r²SCAN run on W segregated at the Σ3 (112)[1-10] symmetric tilt grain boundary in fcc Rh, solute at its minimum-energy site, area per solute 0.71 nm² finished: nearest Rh neighbor distance of the W solute = 2.63 Å, W solute charge from Bader analysis = 1.17 e, Voronoi volume of the W solute = 13.4 Å³
r²SCAN run on W segregant at the Ti-terminated Rh(111)/TiN(111) coincidence interface, most favorable segregation site, 1 solute per 1.00 nm², supercell with 16:13 surface cells, rotation angle 13.9°, in-plane strains in TiN of -0.4% and -0.4% (remark: an idealized interface, with no sites tried inside the TiN) finished: nearest Rh neighbor distance of the W solute = 2.64 Å, W solute charge from Bader analysis = 1.15 e, magnetic moment of the W solute (Hirshfeld) = 0.00 μB, Voronoi volume of the W solute = 13.6 Å³